HfSiC$_2$ (space group P1, no. 1), P at the C position (P$_{\mathrm{C}}$) (site 6 of 8), sublattice concentration 1/16 by LDA (remark: doubtful: it includes the strain energy of another functional's geometry) -> substitutional energy -0.19 eV
ordered In$_{0.25}$Ga$_{0.75}$N (space group P3m1, no. 156), Sn at the Ga position (Sn$_{\mathrm{Ga}}$) (site 3 of 3), sublattice concentration 1/12 by r2SCAN (remark: doubtful: it includes the strain energy of another functional's geometry) -> substitutional energy 2.34 eV
SnSi2C3 (space group Imm2), P substituting for C (4-fold site), 1 in 15 by LDA (remark: doubtful: it includes the strain energy of another functional's geometry) -> substitutional energy 1.47 eV
ordered SnS$_{1.75}$Se$_{0.25}$ (space group R3m, no. 160), Sb at the Sn position (Sb$_{\mathrm{Sn}}$) (next to 6 S), sublattice concentration 1/8 by PBE -> substitutional energy 0.97 eV
Ag$_5$PS$_4$Cl$_2$ (space group Amm2, no. 38), Ge at the P position (Ge$_{\mathrm{P}}$), sublattice concentration 1/4 by PBE (remark: doubtful: it includes the strain energy of another functional's geometry) -> substitutional energy 0.43 eV
β-PbO, Ga at the Pb position (Ga$_{\mathrm{Pb}}$), sublattice concentration 1/16 by r²SCAN+rVV10 -> substitutional energy 0.36 eV
NaSnSb (space group P6$_3$mc, no. 186), Se at the Sb position (Se$_{\mathrm{Sb}}$), sublattice concentration 1/8 by PBEsol (remark: doubtful) -> substitutional energy -0.58 eV
Sn2GeSi (space group R3m), Sb substituting for Sn (next to 1 Si and 3 Sn), 1 in 14 by PBEsol (remark: doubtful: it includes the strain energy of another functional's geometry) -> substitutional energy 0.18 eV
ordered Sn$_{0.1}$Ge$_{0.1}$Si$_{0.8}$ (space group R3m, no. 160), Al at the Sn position (Al$_{\mathrm{Sn}}$), sublattice concentration 1/4 by PET-OMat-S (machine-learned potential) -> substitutional energy -0.26 eV
NbAsP (space group C2/m, no. 12), Se at the P position (Se$_{\mathrm{P}}$), sublattice concentration 1/12 by PBE (remark: doubtful: it includes the strain energy of another functional's geometry) -> substitutional energy 0.20 eV
ThPd (space group Pnma, no. 62), Pt at the Pd position (Pt$_{\mathrm{Pd}}$), sublattice concentration 1/16 by PBEsol -> substitutional energy -0.86 eV
PdAu$_2$Cu$_5$ (space group P4/mmm, no. 123), Ag at the Au position (Ag$_{\mathrm{Au}}$) (next to 8 Cu and 4 Pd), sublattice concentration 1/8 by MACE-MPA-0 (machine-learned potential) -> substitutional energy 0.35 eV
MgAl$_2$O$_4$ (space group R3m, no. 160), Sn at the Al position (Sn$_{\mathrm{Al}}$) (4-fold site), sublattice concentration 1/8 by PBEsol (remark: doubtful) -> substitutional energy 4.75 eV
rock-salt ScN (space group Fm-3m), O substituting for N, 1 in 16 by MACE-MPA-0 (machine-learned potential) -> substitutional energy -3.41 eV
GeSi$_2$N$_4$ (space group I$\bar{4}$2d, no. 122), Al at the Si position (Al$_{\mathrm{Si}}$), sublattice concentration 1/8 by PBEsol -> substitutional energy 1.25 eV
TaWS$_2$Se$_2$ (space group P3m1, no. 156), Sb at the S position (Sb$_{\mathrm{S}}$) (next to 3 Ta), sublattice concentration 1/8 by PBE+D3(BJ) -> substitutional energy 2.56 eV
Si$_5$C$_3$ (space group Pm, no. 6), Bi at the Si position (Bi$_{\mathrm{Si}}$) (site 4 of 5), sublattice concentration 1/20 by r2SCAN -> substitutional energy 4.22 eV
ordered Mg$_{0.5}$Zn$_{0.5}$F$_2$ (space group Cmmm, no. 65), Al at the Zn position (Al$_{\mathrm{Zn}}$), biaxial ε$_∥$ = -2% on (001) ≡ {001}_tet, doping level 1/4 by SevenNet-0 (machine-learned potential) -> substitutional energy -2.70 eV
Sn$_2$SiGe$_3$ (space group P3m1, no. 156), In at the Sn position (In$_{\mathrm{Sn}}$) (next to 4 Sn), sublattice concentration 1/12 by r2SCAN -> substitutional energy -0.16 eV
MgZn$_5$O$_6$ (space group Cm, no. 8), Li at the Zn position (Li$_{\mathrm{Zn}}$) (site 1 of 5), sublattice concentration 1/15 by PBEsol -> substitutional energy 0.58 eV
InGaAlP$_3$ (space group P3m1, no. 156), Hg at the Al position (Hg$_{\mathrm{Al}}$) (site 1 of 2), sublattice concentration 1/6 by SevenNet-l3i5 (machine-learned potential) -> substitutional energy 1.77 eV
Zr$_3$Ta$_2$C$_5$ (space group C2/m, no. 12), W at the Zr position (W$_{\mathrm{Zr}}$) (site 2 of 2), sublattice concentration 1/9 by r2SCAN (remark: doubtful) -> substitutional energy 2.76 eV
Li2PNO2 (space group Cmc21), Sn substituting for P, 1 in 6 by PET-OMat-S (machine-learned potential) -> substitutional energy 5.53 eV
ordered MoS$_{0.5}$Se$_{1.5}$ (space group P3m1, no. 156), W at the Mo position (W$_{\mathrm{Mo}}$) (next to 6 Se), sublattice concentration 1/8 by LDA (remark: doubtful: it includes the strain energy of another functional's geometry) -> substitutional energy 0.47 eV